Computed values

NaNCO in R3m; GLLB-SC; effective mass of electrons 0.68 m0
WRuO4 in Cmmm, pressurized to 8 GPa; PBEsol; average volume per atom 10 A^3/atom